First-principles data

r²SCAN gives Cu2C3S3 [P-1] a ΔEf of 0.03 eV atom⁻¹.
HSE06 gives SrBiNiTaO6 [No. 7] a ΔEf of -2.27 eV atom⁻¹.
r²SCAN gives La3Ge2Si [No. 63] a ΔEf of -0.90 eV atom⁻¹.
r²SCAN predicts that Ti5Pd2C4 [No. 166] has a ΔEf of -0.87 eV atom⁻¹.
PBEsol gives Ti10Hg7N6 [No. 160] a ΔEf of -1.14 eV atom⁻¹.
r²SCAN gives Re7CN2 [No. 187] a ΔEf of -0.03 eV atom⁻¹.
r²SCAN+U predicts that Pb2TiO4 [No. 135] has a ΔEf of -2.19 eV atom⁻¹.
r²SCAN+rVV10 predicts that Zr2CuBi3 [No. 115] has a ΔEf of -0.27 eV atom⁻¹.